crystal, system, functional, remark, result
"amorphous HfO2 with an initial OH density of 6.7 × 10¹⁴ cm⁻², after adsorbing 0.8 × 10¹⁴ HF cm⁻²", cell area 1.20 nm², r²SCAN+rVV10, "a rebuilt layer, which a real surface needn't reach; from a provisional projection; one patch of a glass that a learned potential made", "⟨ICOHP⟩ of intact Hf–O back bonds, before modification, surface Hf sites taking up 1 added F -4.38 eV; final-state average ICOHP of the unbroken back bonds to O of surface Hf atoms having 1 added F neighbors -4.27 eV"
amorphous-phase InGaZnO4, "Zn atom (bonded to 4 O; 3.15 Å from the defect) at an O vacancy (charge 0; the missing O was bonded to 1 In, 1 Ga and 1 Zn; nearest metals Ga at 1.7 Å, Zn at 1.8 Å, In at 2.4 Å, Zn at 3.2 Å and In at 3.4 Å)", LAK on r²SCAN geometries, such values missed their lab check; a learned potential made the glass, ⁶⁷Zn quadrupolar coupling constant C_Q 23.5 MHz